DFT results

With r²SCAN, we obtain for a S substitutional on O in rhombohedral indium gallium zinc oxide (R3m) (ordered cell, site: O (nearest neighbors 1 Ga, 3 Zn), charge state: 0) an off-center displacement of S of 0.21 angstrom. With a collision-limit estimate on r²SCAN-D4//PBE0-D3(BJ), we obtain for the gas-phase reaction [Hf(OEt)4]2 → 2 Hf(OEt)4 (remark: not checked against measurements) an upper-limit estimate of log10(k∞ / s⁻¹) at T = 200 °C of 7.5, an upper-limit estimate of log10(k∞ / s⁻¹) at T = 300 °C of 10.3 and an upper-limit estimate of log10(k∞ / s⁻¹) at T = 400 °C of 12.3. Calculations on an isolated pair of neutral Cl and Ti atoms (lowest electronic state found, relative to the separate atoms) with scalar-relativistic CCSD(T) (remark: not checked against measurements) yield a potential energy of interaction with the atoms 0.5 Å apart of 822.8 eV, a potential energy of interaction with the atoms 0.6 Å apart of 494.1 eV, a potential energy of interaction with the atoms 0.7 Å apart of 311.9 eV, a potential energy of interaction with the atoms 0.8 Å apart of 191.7 eV, a potential energy of interaction with the atoms 0.9 Å apart of 117.0 eV and a potential energy of interaction with the atoms 1 Å apart of 74.40 eV. With PBE0-D3(BJ), we obtain for the gas-phase reaction ZrCpCl3 → ZrCpCl2 + Cl a R(Zr-Cl_LG) in the reactant, LG = leaving group of 2.355 angstrom, a total WMBO to the leaving ligand of 0.98, a relaxed force constant of the bond that breaks of 215 N/m, a Bader fragment charge of the leaving ligand before dissociation of -0.63 e and an electronic dissociation energy to unrelaxed fragments of 495 kJ/mol. Calculations on the gas-phase dissociative ionization e⁻ + GeMe2F → GeMeF⁺ + CH3 + 2 e⁻ with CCSD(T)//ωB97X-D3(BJ) (remark: not checked against measurements) yield a thermodynamic threshold (T = 0 K) of 10.73 eV. With r²SCAN, we obtain for La2O3 (P-3m1) (A-type structure, in shear on (11-20) along [0001], other stresses relaxed) (remark: the indices depend on the axes' setting, which may be turned 180° about c from the usual one) a deformation energy (1.4% strain in shear) of 0.4 meV atom⁻¹, a deformation energy (3.5% strain in shear) of 2.5 meV atom⁻¹, a deformation energy (7% strain in shear) of 10.0 meV atom⁻¹, a deformation energy (10.5% strain in shear) of 21.9 meV atom⁻¹, a deformation energy (14% strain in shear) of 37.4 meV atom⁻¹ and a deformation energy (17.5% strain in shear) of 55.0 meV atom⁻¹. Calculations on Ta(NH3)I3 adsorbed on N-terminated ε-TaN(10-11) with rev-vdW-DF2 (remark: some starts fell apart, so it may be short-lived) yield a q_ads (Bader) of -0.18 e, a ΔΦ upon adsorption (1 adsorbate per 1.12 nm²) of -0.66 eV and a maximum harmonic vibrational wavenumber of the adsorbate of 3404 cm-1. With rev-vdW-DF2, we obtain for the reaction SiF2* → SiF* + F* on Mo(110) (remark: not checked against measurements) a reaction energy relative to isolated adsorbed species, without coadsorbate interactions of -0.46 eV. With B2GP-PLYP-D3(BJ)//ωB97X-D3(BJ), we obtain for the gas-phase dissociative ionization e⁻ + RhF(CO)2 → Rh(CO)2 + F⁺ + 2 e⁻ (remark: not checked against measurements) a thermodynamic threshold (T = 0 K) of 21.71 eV. With rev-vdW-DF2, we obtain for SiHCl3 adsorbed on Ir(111) (remark: some starts fell apart, so it may be short-lived) a vibrational zero-point energy change accompanying adsorption of 0.01 eV, a q_ads (Bader) of 0.01 e, a ΔΦ upon adsorption (1 adsorbate per 1.03 nm²) of -0.71 eV and a maximum harmonic vibrational wavenumber of the adsorbate of 2232 cm-1. Calculations on the Ta-decorated (21-31) twin boundary of hcp-Ru (solute coverage 1.07 atoms/nm²) with GGA-PBEsol (remark: the same calculation in r2SCAN missed its lab check) yield a lowest segregation energy E_seg,min with respect to the most stable solute site in bulk Ru (negative if bound) of -0.64 eV. With ωB97M-V//ωB97X-D3(BJ), we obtain for the exchange reaction RhF6(g) + Al(CH3)3(g) → Rh(CH3)F5(g) + Al(CH3)2F(g) an Eckart κ(T) for the highest transition state at T = 100 °C of 1, an Eckart κ(T) for the highest transition state at T = 200 °C of 1, an Eckart κ(T) for the highest transition state at T = 300 °C of 1 and an Eckart κ(T) for the highest transition state at T = 400 °C of 1.